Simulation summary

[DD-r²SCAN] monoclinic HfO2 [P21/c], Ta on Hf's site next to interstitial H, in its lowest form at each charge (remark: not checked against measurements): lowest principal value of the elastic dipole (positive if it expands the crystal) (charge 0) = -4.8 eV, middle principal value of the elastic dipole (positive if it expands the crystal) (charge 0) = -1.7 eV, highest principal value of the elastic dipole (positive if it expands the crystal) (charge 0) = 0.1 eV
[r2SCAN] a-InGaO (In:Ga = 1:5), Ga atom (bonded to 4 O; 3.78 Å from the defect) at an O vacancy (charge 0; the missing O was bonded to 1 In and 2 Ga; nearest metals Ga at 1.5 Å, In at 1.8 Å, Ga at 2.3 Å, Ga at 3.2 Å and Ga at 3.4 Å) (remark: not checked against measurements; a learned potential made the glass; with the core hole its sign may differ): initial-state Ga 1s binding-energy shift (relative to its element's mean in the defect-free film) = -0.02 eV, initial-state Ga 1s binding-energy shift (relative to the same atom without the defect) = 0.16 eV
[rev-vdW-DF2] solid Fe(C11H19Si)2 (C11H19Si has SMILES CC1(C)C=C[C-]([Si](C)(C)C)C=C1), molecular crystal, space group P21/c, 8 formula units per primitive cell (remark: this method missed its lab check on differences between like compounds; this functional's sublimation energies depend on the pseudopotentials): static sublimation energy (no vibrations) = 127.1 kJ/mol, sublimation enthalpy at 298 K (estimated as the static energy minus 2RT) = 122.1 kJ/mol, energy to separate the crystal into unrelaxed molecules = 131.4 kJ/mol, energy change of a free molecule on relaxing from its shape in the crystal = -4.3 kJ/mol
[PBEsol] Mo [Im-3m], ordered alloy with Os on 1 of 16 Mo sites, neutral Mo15Os cell of symmetry Pm-3m, in tension along [100], other stresses relaxed (remark: not checked against measurements; earlier instabilities weren't tested): ideal tensile strength (first peak of the true stress) = 26.3 GPa, engineering tensile strain at the peak stress = 11.2 %, change in the ideal tensile strength from the pure host's = -12.6 %
[r²SCAN ΔSCF on r²SCAN+rVV10 geometries] bare Si(111), with adatoms and rest atoms (2×2), C atom (bonded to 3 H and C) of intact adsorbed EtOH, coverage 0.65 per nm² (remark: the real surface's full reconstruction is left out): core-level C 1s binding energy (from the vacuum level of the adsorbate-free surface, calibrated to one measured line) = 290.67 eV
[r²SCAN+rVV10] GaN(10-10):NH2,H (one NH2 per top Ga, one H per top N) with 4.1 NH2 nm⁻² → Cl, 0.99 nm² cell: shift of the vacuum level from the unmodified surface (against the potential deep in the slab) = 0.79 eV
[RPBE//r²SCAN+rVV10] fluorinated α-Al2O3 (0001) surface with an F coverage of 10.2 nm⁻², ligand transfer F* + HCl → Cl* + HF, which hands Cl to a top Al atom (originally bonded to 2 O and 2 F), 1.37 nm² cell (remark: not checked against measurements; the starting site has a lower form): energy of the most strongly bound state found (relative to the separated reactants) = 0.03 eV, reaction energy (from the most strongly bound state found to the separated products) = 0.22 eV
[r²SCAN on HSE06 geometries] h-BN [P6_3/mmc], complex of carbon replacing boron and a nitrogen-site vacancy, at the measured lattice, charge +1, spin 1/2, about C2v symmetry, nucleus: B with 3 N at 1.42 to 1.48 Å, 2.42 Å from the atom with the most spin, mean of 2 alike (remark: in a test radical the isotropic part was over 25% off the all-electron value): isotropic ¹¹B hyperfine coupling a = 28.8 MHz, axial ¹¹B hyperfine coupling b (A∥ = a + 2b) = 3.25 MHz
[ωB97M-V//r²SCAN+rVV10 with a CCSD(T) cluster correction] β-Si3N4(0001) with 6.0 NH2 and 6.0 NH per nm², etch step (*N)2(*NH)SiF + HF(g) + NH3(g) → (*N)(*NH)SiF2 + *NH + NH3(g) (HF breaking the Si-N back bond (to *N), with NH3 as the proton's relay), 1.50 nm² cell (remark: r2SCAN+rVV10 missed its lab check on barriers; a higher saddle may lie on the way; the saddle covers only a later part of the step; the saddle covers only part of the step): reverse barrier (from the adsorbed products) = 0.30 eV
[detailed balance with unit sticking on optB88-vdW//rev-vdW-DF2] Al(C2H5)2(dmap) adsorbed on Al-terminated Ni2Al3(10-11), dmap: 1-dimethylamino-2-propoxide (remark: the same calculation in rev-vdW-DF2 missed its lab check on binding energies): log10 of the desorption rate constant in s⁻¹ (200 °C) = -2.9, log10 of the desorption rate constant in s⁻¹ (300 °C) = 0.8, log10 of the desorption rate constant in s⁻¹ (400 °C) = 3.4
[r2SCAN] amorphous In-Ga-Zn-O (In:Ga:Zn = 1:4:1), Zn atom (bonded to 5 O; 3.92 Å from the defect) at an O vacancy holding two H (charge 0; as two H on metals; the missing O was bonded to 3 Ga and 1 Zn; nearest metals Ga at 1.7 Å, Ga at 2.0 Å, Ga at 2.4 Å, Zn at 2.7 Å and Ga at 3.5 Å) (remark: such values missed their lab check; a learned potential made the glass; the sign means little, as η is near 1): quadrupole coupling C_Q of ⁶⁷Zn = -16.4 MHz, field-gradient asymmetry η = 0.98
[r²SCAN+rVV10] Ge(100) (2×1) surface with two H per dimer, one on each dimer atom, reaction Ge-H* + SiH2(NEt2)2 → Ge-SiH2(NEt2)* + HNEt2 (ligand exchange on a hydrogen-ended surface), 1.28 nm² cell (remark: not checked against measurements): adsorption energy before reaction (negative if bound) = -0.63 eV, reaction energy (from the separated reactants to the separated products) = -0.10 eV, reaction energy (from the separated reactants to the adsorbed products, before desorption) = -0.37 eV, desorption energy of the gaseous product = 0.27 eV